Simulation summary

When HfCl4 adsorbed on a full inhibitor layer of ethanol (bound by EtOH → C2H5O* + ½ H2; 5.4 per nm²) on Co(0001) (clean surface) (lateral cell area 1.47 nm², under 10 Pa of gas) is calculated with transition-state theory on r2SCAN+rVV10 (remark: not checked against measurements; it binds more strongly between the inhibitors; rates may be too high at low temperature; with estimated vibrations), the lg θeq for molecular adsorption at 250 °C, with no reactions considered is -9.8. We ran transition-state theory on optB88-vdW//r2SCAN+rVV10 on bis(ethylcyclopentadienyl)ruthenium adsorbed on a full inhibitor layer of HCOOH (bound by HCOOH → CHO2* + ½ H2; 7.6 per nm²) on Ru(0001) (clean surface) (lateral cell area 1.57 nm², under 10 Pa of gas) (remark: not checked against measurements; with estimated vibrations) and found that its lg θeq for molecular adsorption at 250 °C, with no reactions considered is -5.1. When MoOF4 adsorbed on methylated amorphous SiO₂ with 2.8 × 10¹⁴ Si-CH₃/cm² and 1.4 × 10¹⁴ OH/cm² (SiOCH model) (lateral cell area 1.45 nm², under 10 Pa of gas) is calculated with transition-state theory on ωB97M-V//r2SCAN+rVV10 (remark: not checked against measurements; one patch of a glass that a learned potential made; the slab may have a lower form), the lg θeq for molecular adsorption at 250 °C, with no reactions considered is -5.2. We ran transition-state theory on optB88-vdW//r2SCAN+rVV10 on bis(ethylcyclopentadienyl)ruthenium adsorbed on a full inhibitor layer of aniline (bound by aniline → C6H6N* + ½ H2; 2.6 per nm²), less one molecule per cell, on bare Mo(110) (1.54 nm² cell, gas at 10 Pa) (remark: not checked against measurements; with estimated vibrations) and found that its lg θeq for molecular adsorption at 250 °C, with no reactions considered is -3.2. We ran transition-state theory on optB88-vdW//r2SCAN+rVV10 on bis(2,4-dimethylpentadienyl)ruthenium adsorbed on amorphous Si₃N₄ with 4.3 NH₂ and 4.3 NH per 100 Å² of surface (lateral cell area 1.16 nm², under 10 Pa of gas) (remark: not checked against measurements; one patch of a glass that a learned potential made; the slab has a lower form) and found that its lg θeq for molecular adsorption at 250 °C, with no reactions considered is -4.8. We ran transition-state theory on rev-vdW-DF2//r2SCAN+rVV10 on HfCl4 adsorbed on a full inhibitor layer of aniline (bound by aniline + OH* → C6H6N* + H2O; 2.7 per nm²), less one molecule per cell, on a-TiO₂ with a surface OH coverage of 4.1 per nm² (lateral cell area 1.46 nm², under 10 Pa of gas) (remark: not checked against measurements; one patch of a glass that a learned potential made; with estimated vibrations) and found that its lg θeq for molecular adsorption at 250 °C, with no reactions considered is 0.0. We ran transition-state theory on rev-vdW-DF2//r2SCAN+rVV10 on Mo(CO)6 adsorbed on a full inhibitor layer of (dimethylamino)dimethyl(octyl)silane (bound by SiMe2(nOct)(NMe2) + H* → SiC10H23* + C2H7N; 2.7 per nm²), less one molecule per cell, on a-Al₂O₃ with a surface OH coverage of 7.2 per nm² (lateral cell area 1.11 nm², under 10 Pa of gas) (remark: not checked against measurements; one patch of a glass that a learned potential made; the slab has a lower form; with estimated vibrations) and found that its lg θeq for molecular adsorption at 250 °C, with no reactions considered is -8.5. When tetrakis(dimethylamido)hafnium adsorbed on a full inhibitor layer of (dimethylamino)trimethylsilane (bound by SiMe3(NMe2) → SiC5H14N* + ½ H2; 2.0 per nm²), less one molecule per cell, on W(110) (clean surface) (lateral cell area 1.48 nm², under 10 Pa of gas) is calculated with transition-state theory on rev-vdW-DF2//r2SCAN+rVV10 (remark: not checked against measurements; with estimated vibrations), the lg θeq for molecular adsorption at 250 °C, with no reactions considered is -1.7. When tricarbonyl(trimethylenemethane)ruthenium adsorbed on a full inhibitor layer of 3-hexyne (bound by hexyne → C6H9* + H*; 2.6 per nm²), less one molecule per cell, on bare C54-phase TiSi₂(001) (lateral cell area 1.57 nm², under 10 Pa of gas) is calculated with transition-state theory on optB88-vdW//r2SCAN+rVV10 (remark: not checked against measurements; the slab has a lower form; with estimated vibrations), the lg θeq for molecular adsorption at 250 °C, with no reactions considered is -4.7. When tetrakis(dimethylamido)zirconium adsorbed on a full inhibitor layer of butanethiol (bound by BuSH → C4H9S* + ½ H2; 5.6 per nm²) on TiN(100) (clean surface) (lateral cell area 1.78 nm², under 10 Pa of gas) is calculated with transition-state theory on r2SCAN+rVV10 (remark: not checked against measurements; the reference layer relaxed to a lower form; with estimated vibrations), the lg θeq for molecular adsorption at 250 °C, with no reactions considered is -10.5. We ran transition-state theory on r2SCAN+rVV10 on bis(ethylcyclopentadienyl)ruthenium adsorbed on a full inhibitor layer of butylphosphonic acid (bound by BuPO3H2 + OH* → PC4H10O3* + H2O; 4.5 per nm²) on hydroxylated ZrO₂(1̄11) in the monoclinic phase, with 4.5 bridging OH/nm² (lateral cell area 1.33 nm², under 10 Pa of gas) (remark: not checked against measurements; the reference layer relaxed to a lower form; with estimated vibrations) and found that its lg θeq for molecular adsorption at 250 °C, with no reactions considered is -7.4. When HfCl4 adsorbed on a full inhibitor layer of diethyl sulfide (bound by Et2S → C4H9S* + ½ H2; 2.7 per nm²) on bare Cu(111) (1.48 nm² cell, gas at 10 Pa) is calculated with transition-state theory on optB88-vdW//r2SCAN+rVV10 (remark: not checked against measurements; the inhibitors move aside, over an unknown barrier; with estimated vibrations), the lg θeq for molecular adsorption at 250 °C, with no reactions considered is -5.2. We ran transition-state theory on HSE06-D3(BJ)//r2SCAN+rVV10 on bis(ethylcyclopentadienyl)ruthenium adsorbed on a full inhibitor layer of acetic acid (bound by AcOH + OH* → C2H3O2* + H2O; 3.9 per nm²), less one molecule per cell, on a-Ta₂O₅ with a surface OH coverage of 4.7 per nm² (lateral cell area 1.27 nm², under 10 Pa of gas) (remark: not checked against measurements; one patch of a glass that a learned potential made; the slab has a lower form; with estimated vibrations) and found that its lg θeq for molecular adsorption at 250 °C, with no reactions considered is -0.2. We ran transition-state theory on ωB97M-V//r2SCAN+rVV10 on Mo(CO)6 adsorbed on (OH + H)/Si(100)-(2×1) (1 OH and 1 H per dimer, all OH on the same side of the row) (lateral cell area 1.18 nm², under 10 Pa of gas) (remark: not checked against measurements) and found that its lg θeq for molecular adsorption at 250 °C, with no reactions considered is -8.3. When bis(ethylcyclopentadienyl)ruthenium adsorbed on a full inhibitor layer of bis(dimethylamino)dimethylsilane (bound by SiMe2(NMe2)2 + 2 H* → SiC4H13N* + C2H7N; 2.0 per nm²) on amorphous WO3 with 4.1 OH per nm² (a model of tungsten's native oxide) (1.46 nm² cell, gas at 10 Pa) is calculated with transition-state theory on HSE06-D3(BJ)//r2SCAN+rVV10 (remark: not checked against measurements; one patch of a glass that a learned potential made; with estimated vibrations), the lg θeq for molecular adsorption at 250 °C, with no reactions considered is -6.7. When MoO2Cl2 adsorbed on a full inhibitor layer of 3-hexyne (bound by hexyne + H* → C6H11*; 2.7 per nm²), less one molecule per cell, on amorphous MoO3 with 4.1 OH per nm² (a model of molybdenum's native oxide) (1.46 nm² cell, gas at 10 Pa) is calculated with transition-state theory on r2SCAN+rVV10 (remark: not checked against measurements; one patch of a glass that a learned potential made; with estimated vibrations), the lg θeq for molecular adsorption at 400 °C, with no reactions considered is -8.8. We ran transition-state theory on optB88-vdW//r2SCAN+rVV10 on RuO4 adsorbed on a-HfO₂ with a surface OH coverage of 6.7 per nm² (lateral cell area 1.19 nm², under 10 Pa of gas) (remark: not checked against measurements; a structure isn't fully relaxed; one patch of a glass that a learned potential made) and found that its lg θeq for molecular adsorption at 250 °C, with no reactions considered is -4.4. When SnCl4 adsorbed on H-capped germanium (100)-(2×1) surface, one H on each atom of the dimers (lateral cell area 1.28 nm², under 10 Pa of gas) is calculated with transition-state theory on rev-vdW-DF2//r2SCAN+rVV10 (remark: not checked against measurements), the lg θeq for molecular adsorption at 250 °C, with no reactions considered is -9.3. When tricarbonyl(trimethylenemethane)ruthenium adsorbed on a full inhibitor layer of (dimethylamino)trimethylsilane (bound by SiMe3(NMe2) + H* → SiC3H9* + C2H7N; 2.8 per nm²), less one molecule per cell, on Cu₂O(100) model of the Cu native oxide, with 5.6 bridging OH sites per nm² (lateral cell area 1.43 nm², under 10 Pa of gas) is calculated with transition-state theory on r2SCAN+rVV10 (remark: not checked against measurements; with estimated vibrations), the lg θeq for molecular adsorption at 250 °C, with no reactions considered is -7.1.